DFT results

Within HISS, LiRh2In (Fm-3m) is found to have a theoretical band gap of 0.00 eV.
SrV₂O₆ (#12) was studied in r²SCAN+D3(BJ)-ATM (remark: without LO-TO splitting), where its highest zone-center phonon equals 927 cm⁻¹.
Pd₅Co (#123) was studied in DFT (PBEsol) (remark: not the ground state), where its magnetic moment equals 0.00 μB per atom.
Within DFT-LDA, TaRu2Ge (Fm-3m) is found to have a density of states within about 0.2 eV of the Fermi level of 1.376 states/eV per atom and a mean Fermi velocity of 2.015 10⁵ m/s.